{"compound": "TiCr2Pt9", "space_group": "P4/mmm, tetragonal", "method": "AM05", "remark": "doubtful: it includes the strain energy of another functional's geometry", "heat of formation [eV per atom]": -0.44}
{"compound": "NiAg5", "space_group": "Cmmm", "method": "PET-OMat-S (machine-learned potential)", "softest optical mode frequency at q = 0 (negative if unstable) [cm⁻¹]": 91.50}
{"compound": "brookite TiO2", "space_group": "Pbca", "system": "+3.6% shear strain between [001] and [100]", "method": "LDA", "computed bandgap energy [eV]": 2.18, "measured": "unstrained TiO2 (brookite, Pbca): band gap = 3.2 eV"}
{"compound": "CF4", "space_group": "C2/c", "method": "PBEsol+D3(BJ)", "electron band mass [m_e]": 0.68}
{"compound": "BaCaTa2O6", "space_group": "P4/mmm, tetragonal", "method": "mBEEF", "atomic volume [Å3/atom]": 13.2}
{"compound": "corundum-type Mg4Ta2O9", "system": "+0.75% biaxial strain parallel to (0001)", "method": "r2SCAN", "electron band mass [m_e]": 1.16}
{"compound": "FrLiHgS2", "space_group": "I-4m2, tetragonal", "system": "same cell size and shape as FrLiHgSe2", "method": "PBEsol", "computed min. direct gap [eV]": 0.930}
{"compound": "ε-tellurium(IV) iodide", "system": "+2.4% biaxial strain parallel to (001)", "method": "HSE06+D3", "remark": "doubtful: the step to a band edge, which was taken from another method's bands, may not hold here", "computed bandgap energy [eV]": 2.61}
{"compound": "Si2H2Cl4", "space_group": "P2_1/c, monoclinic", "system": "same cell size and shape as Ge2H2Cl4", "method": "LDA", "remark": "doubtful", "electron band mass [m_e]": 1.27}
{"compound": "DyLi2Pb", "space_group": "Fm-3m, cubic", "system": "same cell size and shape as DyPd2Pb", "method": "PBEsol+U", "D(E) averaged from about 0.2 eV below to about 0.2 eV above EF [states/eV per atom]": 1.386, "average band velocity magnitude at EF [10⁵ m/s]": 0.565, "spin polarization near the Fermi level [%]": -88.55, "largest local spin magnetic moment μ_spin [μ_B]": 4.075}
{"compound": "CeFeO3", "space_group": "R-3c", "method": "PBEsol", "remark": "doubtful", "D(E) averaged from about 0.2 eV below to about 0.2 eV above EF [states/eV per atom]": 1.495, "spin polarization near the Fermi level [%]": -76.41, "largest local spin magnetic moment μ_spin [μ_B]": 2.197}
{"compound": "Ta4Fe2NiPdSn4", "space_group": "I-4, tetragonal", "method": "MACE-MPA-0 (machine-learned potential)", "softest optical mode frequency at q = 0 (negative if unstable) [cm⁻¹]": 83.21}
{"compound": "Ba4Mg3Zn", "space_group": "P4/mmm, tetragonal", "system": "-1.2% biaxial strain parallel to (001)", "method": "r2SCAN", "D(E) averaged from about 0.2 eV below to about 0.2 eV above EF [states/eV per atom]": 0.818, "ΔE vs. the undeformed cell [meV atom⁻¹]": 0.743, "average of the two in-plane principal stresses (tension taken as positive) [GPa]": -0.286}
{"compound": "LaZnGa", "space_group": "C2/m", "method": "HISS+SOC", "remark": "doubtful: it includes the strain energy of another functional's geometry", "relative energy vs. the Imm2 polymorph [meV atom⁻¹]": -7.52}
{"compound": "B7N4P3", "space_group": "I-4m2, tetragonal", "system": "+1% uniaxial strain parallel to [100]", "method": "PBEsol", "atomic volume [Å3/atom]": 8.1}
{"compound": "C14H18Ag2Cl4N2", "space_group": "C2/m, monoclinic", "method": "rVV10", "remark": "doubtful", "electron band mass [m_e]": 1.11}
{"compound": "rock-salt dipotassium disulfide", "method": "PET-OMAD-S (machine-learned potential)", "heat of formation [eV per atom]": -0.28, "measured": "K2S2 (P-62m): formation enthalpy = -432.2 kJ/mol, or -1.12 eV/atom (298 K)"}
{"compound": "Ga3AlN3P", "space_group": "R3m, rhombohedral", "system": "-1% biaxial strain parallel to (0001)", "method": "GW (G0W0 from HSE06)", "computed bandgap energy [eV]": 1.25}
{"compound": "Ni3Cd", "space_group": "Pmm2, orthorhombic", "method": "PBEsol", "net magnetic moment μ [μB/atom]": 0.21}
{"compound": "Ba2CuO3", "space_group": "Immm", "system": "+3.6% biaxial strain in the (001) plane", "method": "PBEsol", "atomic volume [Å3/atom]": 17.3}
{"compound": "NpGa3", "space_group": "P4/mmm, tetragonal", "method": "HSE06", "remark": "not the ground state", "net magnetic moment μ [μB/atom]": 0.00}
{"compound": "LaNiO6Br", "space_group": "P312, trigonal", "method": "r2SCAN+rVV10", "remark": "not the ground state", "atomic volume [Å3/atom]": 12.5}
{"compound": "Y3FeIn", "space_group": "Pm-3m, cubic", "method": "r2SCAN", "atomic volume [Å3/atom]": 26.9}
{"compound": "Ag7In3", "space_group": "C2/m", "method": "PBEsol", "heat of formation [eV per atom]": -0.06}
{"compound": "Ca3HfMn2O9", "space_group": "P-3m1, trigonal", "method": "rSCAN", "remark": "doubtful: it includes the strain energy of another functional's geometry", "heat of formation [eV per atom]": -2.95}
{"compound": "Y3RuSn3Ge2", "space_group": "P-62m, hexagonal", "system": "-0.75% uniaxial strain parallel to [1-100]", "method": "HSE06", "D(E) averaged from about 0.2 eV below to about 0.2 eV above EF [states/eV per atom]": 0.413, "ΔE vs. the undeformed cell [meV atom⁻¹]": -0.840, "stress along the uniaxial loading direction (positive for tension) [GPa]": 0.906}
{"compound": "CsNa2SbSe4", "space_group": "I-42m, tetragonal", "method": "PET-OMat-S (machine-learned potential)", "atomic volume [Å3/atom]": 35.3}
{"compound": "Co5Cu", "space_group": "P2/m, monoclinic", "system": "-3% biaxial strain parallel to (010)", "method": "MEAM (force field)", "atomic volume [Å3/atom]": 10.9}
{"compound": "BaSrPt2Sn6", "space_group": "Amm2, orthorhombic", "method": "HSE06", "computed bandgap energy [eV]": 0.00}
{"compound": "CdSc2CSn", "space_group": "P4/mmm, tetragonal", "method": "HSE12s", "D(E) averaged from about 0.2 eV below to about 0.2 eV above EF [states/eV per atom]": 0.166}
{"compound": "CoPtCu6", "space_group": "P-6m2, hexagonal", "system": "same cell size and shape as CoPtNi6", "method": "EAM (force field)", "bulk modulus K [GPa]": 195}
{"compound": "caesium diuranate", "space_group": "C2/m, monoclinic", "system": "+2.25% biaxial strain parallel to (001)", "method": "r2SCAN", "unit-cell parameter a [angstrom]": 14.90, "unit cell dimension b [angstrom]": 4.434, "lattice constant c [angstrom]": 7.426, "mass density [g cm⁻³]": 6.339, "average nearest-neighbor distance [angstrom]": 2.165, "smallest first-neighbour distance of oxygen [angstrom]": 1.841}